First-principles data

When CaRhPdSn (F-43m) is calculated with r2SCAN, the Fermi-level density of states g(E_F) in the presence of SOC is 0.67 per eV per atom.
When TaV4Ru5 (P4/mmm, tetragonal) is calculated with r2SCAN, the Fermi-level density of states g(E_F) in the presence of SOC is 0.90 per eV per atom and the E_coh (SOC) is 5.98 eV per atom.
We ran r2SCAN+rVV10 on PtF5 (P2_1/c, monoclinic) and found that its Fermi-level density of states g(E_F) in the presence of SOC is 0.37 per eV per atom and its E_coh (SOC) is 3.04 eV per atom.
We ran r2SCAN on SrPdSn2 (Cmcm) and found that its Fermi-level density of states g(E_F) in the presence of SOC is 0.39 per eV per atom.
We ran r2SCAN on Ca6Ag3Sn5 (Cm, monoclinic) and found that its Fermi-level density of states g(E_F) in the presence of SOC is 0.39 per eV per atom.
We ran r2SCAN+rVV10 on BaAuTe2 (I-42d, tetragonal) and found that its Fermi-level density of states g(E_F) in the presence of SOC is 0.22 per eV per atom.
We ran r2SCAN on La3Pd2PtIn3 (P-62m, hexagonal) and found that its Fermi-level density of states g(E_F) in the presence of SOC is 0.85 per eV per atom.
When Tl2NpBr8 (C2/m, monoclinic) is calculated with r2SCAN+rVV10, the Fermi-level density of states g(E_F) in the presence of SOC is 0.32 per eV per atom.
When SrAlSn (P-6m2, hexagonal) is calculated with r2SCAN, the Fermi-level density of states g(E_F) in the presence of SOC is 0.32 per eV per atom.
We ran r2SCAN on SrMgAg2Au4 (R-3m, rhombohedral) and found that its Fermi-level density of states g(E_F) in the presence of SOC is 0.38 per eV per atom.
When CaLaPt2 (Fm-3m) is calculated with r2SCAN, the Fermi-level density of states g(E_F) in the presence of SOC is 0.45 per eV per atom and the E_coh (SOC) is 5.09 eV per atom.
We ran r2SCAN on Mg3Ti2TaN6 (C2/m, monoclinic) and found that its Fermi-level density of states g(E_F) in the presence of SOC is 0.21 per eV per atom and its E_coh (SOC) is 5.71 eV per atom.
When YbZnF4 (P2_1/c, monoclinic) is calculated with r2SCAN, the Fermi-level density of states g(E_F) in the presence of SOC is 0.92 per eV per atom.
We ran r2SCAN on HfGa12 (Im-3) and found that its Fermi-level density of states g(E_F) in the presence of SOC is 0.50 per eV per atom.
We ran r2SCAN on La4Ni3Pb4 (R3, rhombohedral) and found that its Fermi-level density of states g(E_F) in the presence of SOC is 0.68 per eV per atom.
When Sc6Ni5Ir (Cmmm) is calculated with r2SCAN, the Fermi-level density of states g(E_F) in the presence of SOC is 0.64 per eV per atom and the E_coh (SOC) is 5.02 eV per atom.